First-principles data

Compound  Space group  System  Method  Remark  Result
GaInSc6  P4/mmm  neutral missing gallium atom (v_Ga), 32-atom supercell  rev-vdW-DF2  doubtful: the average over energy may be far from the value at the Fermi level itself, and can even change the other way  DOS within ~0.4 eV of E_F 1.502 states/eV per atom
Ti2Si  I4/mcm  C substituting for Si, 1 in 8  LDA  -  DOS within ~0.4 eV of E_F 0.712 states/eV per atom
V2CrMn  Fm-3m  neutral V vacancy, 32-atom cell  r2SCAN  -  DOS within ~0.4 eV of E_F 0.816 states/eV per atom
Sn3CuSr3  P-1  calcium replacing strontium (Ca_Sr) (14-fold site), site fraction 1/12  HISS  -  DOS within ~0.4 eV of E_F 0.234 states/eV per atom
Ni8Mn3Sc  P3m1  -  r2SCAN  -  DOS within ~0.4 eV of E_F 0.785 states/eV per atom; spin polarisation of the electronic states near the Fermi level -50.04 %; largest atomic spin magnetic moment 4.017 μ_B
Ti2LaBaO5  P4/mmm  calcium replacing barium (Ca_Ba), site fraction 1/4  HSE06  -  DOS within ~0.4 eV of E_F 0.264 states/eV per atom
Ni3CoCa2As4  P-4m2  -  r2SCAN  -  DOS within ~0.4 eV of E_F 0.453 states/eV per atom; spin polarisation of the electronic states near the Fermi level -6.65 %; largest atomic spin magnetic moment 1.408 μ_B
ZrHf2N2  R3m  carbon replacing nitrogen (C_N) (next to 3 Hf and 3 Zr), site fraction 1/14  r2SCAN  -  DOS within ~0.4 eV of E_F 0.361 states/eV per atom
kotulskite (PdTe)  -  iodine replacing tellurium (I_Te), site fraction 1/16  PBEsol  -  DOS within ~0.4 eV of E_F 0.511 states/eV per atom
Al2Ru3Ir5Ta6  I4mm  -  optB86b-vdW  -  DOS within ~0.4 eV of E_F 0.707 states/eV per atom
Au2Ag3  I4/mmm  -  r²SCAN+SOC  -  DOS within ~0.4 eV of E_F 0.240 states/eV per atom
Ga5U3  Cmmm  -  r2SCAN  -  DOS within ~0.4 eV of E_F 1.423 states/eV per atom; VRH shear modulus G 53.81 GPa; Young's modulus E in the Hill approximation 140.8 GPa; ν_VRH 0.308
Cu2GeSeTe2  Cm  -  PBEsol  -  DOS within ~0.4 eV of E_F 0.281 states/eV per atom
Co4Sb4Te3S  P1  -  OFR2  doubtful: the average over energy may be far from the value at the Fermi level itself, and can even change the other way  DOS within ~0.4 eV of E_F 0.311 states/eV per atom
SnS  Amm2  chlorine replacing sulfur (Cl_S) (4-fold site), site fraction 1/12  LDA  -  DOS within ~0.4 eV of E_F 0.164 states/eV per atom
Ca2Au9Sn  C2/m  Cd substituting for Au (6-fold site), 1 in 27  r2SCAN  doubtful: the cells may differ in a second way, such as a distortion that only some of them made, so their differences needn't come from the stated change  DOS within ~0.4 eV of E_F 0.341 states/eV per atom
W2IrCo  P4/mmm  neutral Ir-on-W antisite, 32-atom cell  BEEF-vdW  -  DOS within ~0.4 eV of E_F 0.640 states/eV per atom
GaNi3Ca2Si4  P-4m2  strontium replacing calcium (Sr_Ca), site fraction 1/8  PBEsol  -  DOS within ~0.4 eV of E_F 0.402 states/eV per atom
Al4InZn3La2  P-4m2  neutral indium-on-zinc antisite defect (In_Zn) (4-fold site), 30-atom supercell  r2SCAN  doubtful  DOS within ~0.4 eV of E_F 0.244 states/eV per atom
AlHf4P  I422  -  PBEsol  -  DOS within ~0.4 eV of E_F 0.500 states/eV per atom
YFe4As2  P42/mnm  -  MS-PBEl  -  DOS within ~0.4 eV of E_F 0.786 states/eV per atom; spin polarisation of the electronic states near the Fermi level -16.79 %; largest atomic spin magnetic moment 1.977 μ_B
InCuPt2  I4/mmm  -  r²SCAN+SOC  -  DOS within ~0.4 eV of E_F 0.296 states/eV per atom
Sc2AsTe  P6_3/mmc  (11-20) face, t_film = 5.9 Å  PBEsol  -  DOS within ~0.4 eV of E_F 0.598 states/eV per atom
Sc3Sb2Te  P63/mmc  neutral Te-on-Sc antisite (next to 6 Sb), 48-atom cell  r2SCAN  -  DOS within ~0.4 eV of E_F 0.526 states/eV per atom
SnGdO  P4/nmm  neutral missing gadolinium atom (v_Gd), 24-atom supercell  PBEsol  doubtful  DOS within ~0.4 eV of E_F 0.325 states/eV per atom
PdAl2  Fm-3m  Ca substituting for Pd, 12.5% Ca  rSCAN  -  DOS within ~0.4 eV of E_F 0.319 states/eV per atom
Hf2Se3Te  P3m1  neutral missing selenium atom (v_Se) (site 4 of 6), 36-atom supercell  rVV10  -  DOS within ~0.4 eV of E_F 0.356 states/eV per atom
Pt3LaB  Pm  -  PBEsol  -  DOS within ~0.4 eV of E_F 0.181 states/eV per atom
GaPtBa2  R3m  neutral missing platinum atom (v_Pt), 28-atom supercell  r2SCAN  -  DOS within ~0.4 eV of E_F 0.893 states/eV per atom
PdCoRh2Sc4  R-3m  neutral cobalt-on-palladium antisite defect (Co_Pd), 32-atom supercell  HSE06  doubtful: the cells may be in different spin or electronic states, so their differences needn't come from the stated change  DOS within ~0.4 eV of E_F 0.332 states/eV per atom; total spin magnetic moment of the cell 4.216 μ_B
YCoC  P42/mmc  N substituting for C, 1 in 8  HSEsol  -  DOS within ~0.4 eV of E_F 0.179 states/eV per atom; spin polarisation of the electronic states near the Fermi level -3.34 %; largest atomic spin magnetic moment 1.940 μ_B
SrLa3Al8  P3m1  Zn substituting for Al (site 1 of 4), 1 in 24  PBEsol  -  DOS within ~0.4 eV of E_F 0.597 states/eV per atom